gas-phase reaction Rh(acac)(C2H4)2 + H2 → RhH(C2H4)2 + Hacac, acac: acetylacetonato
functional: r²SCAN-D4//PBE0-D3(BJ)
remark: not checked against measurements
enthalpy of reaction at 298 K: 135.7 kJ/mol

gas-phase reaction Rh(dmap)3 + NH3 → Rh(NH2)(dmap)2 + Hdmap, dmap: 1-dimethylamino-2-propoxo
functional: PBE0-D3(BJ)
remark: not checked against measurements
enthalpy of reaction at 298 K: 58.8 kJ/mol
ΔS(298 K, 1 bar) for the reaction: 94 J/(mol K)

gas-phase reaction AlH2I → AlI + H2
functional: r²SCAN+rVV10//PBE0-D3(BJ)
remark: not checked against measurements
enthalpy of reaction at 298 K: 79.1 kJ/mol

gas-phase reaction cyclo[C(CH2CH3)(SiH3)CHCHCHCH] → cyclo[C(SiH3)CHCHCHCH] + C2H5
functional: ωB97M(2)//PBE0-D3(BJ)
enthalpy of reaction at 298 K: 305.5 kJ/mol

the gas-phase reaction Hf(CH3)2Cp2 + Si(OH)(NH2)3 → Hf(OSi(NH2)3)(CH3)2Cp + CpH, second reactant: a molecular model of a silanol on nitride; surface modeled: silicon nitride
functional: PBE0-D3(BJ)//ωB97X-D3(BJ)
remark: not checked against measurements
ΔH_rxn at 298 K: -3.4 kJ/mol

gas-phase reaction SiH3Me → SiH2 + CH4
functional: PBE0-D3(BJ)
enthalpy of reaction at 298 K: 233.9 kJ/mol
ΔS(298 K, 1 bar) for the reaction: 138 J/(mol K)

gas-phase reaction CFCOH → CFCO + H
functional: optB88-vdW//PBE0-D3(BJ)
enthalpy of reaction at 298 K: 237.9 kJ/mol

gas-phase reaction Ga(CH3)3 + CH3OH → Ga(CH3O)(CH3)2 + CH4
functional: PW6B95-D3(BJ)//ωB97X-D3(BJ)
ΔH_rxn at 298 K: -91.4 kJ/mol

gas-phase reaction Zr(MeCp)2Me(OMe) + H2O → Zr(MeCp)2(OH)(OMe) + CH4
functional: PBE0-D3(BJ)
remark: not checked against measurements
enthalpy of reaction at 298 K: -139.2 kJ/mol
ΔS(298 K, 1 bar) for the reaction: -7 J/(mol K)

gas-phase oxidative-addition pathway from Ru(C6H6) + CH3CH2I to Ru(C2H5)(C6H6)I
functional: r²SCAN-D4//ωB97X-D3(BJ) (ωB97X-V for some structures)
remark: the same calculation in ωB97M-V missed its lab check on transition metals' reaction enthalpies
ΔH_rxn at 298 K: -315.3 kJ/mol

gas-phase formation of CuH and SiH3SiH2I from CuI and Si2H6 via ligand exchange
functional: CCSD(T)//ωB97X-D3(BJ)
remark: not checked against measurements
ΔH_rxn at 298 K: 82.6 kJ/mol

gas-phase formation of MoCl4I and SiH2ClI from MoCl5 and SiH2I2 via ligand exchange
functional: PW6B95-D3(BJ)//ωB97X-D3(BJ)
remark: not checked against measurements
ΔH_rxn at 298 K: -28.1 kJ/mol